ordered In0.5Al0.5P (P-4m2, no. 115), Fe in an interstitial position (Fe_i) | DD-RSH-CAM (remark: this charge state isn't settled) | distance from the Fe atom to its nearest neighbour, P (charge +2) 2.42 Å | distance from the Fe atom to its nearest neighbour, P (charge +1) 2.31 Å | distance from the Fe atom to its nearest neighbour, P (charge 0) 2.38 Å